With hybrid DFT (HSE06), we obtain for LiZrRhSn (F-43m, no. 216) a calculated largest energy gap near the Fermi level of 1.784 eV and a calculated gap between the highest occupied and lowest unoccupied levels of 1.784 eV.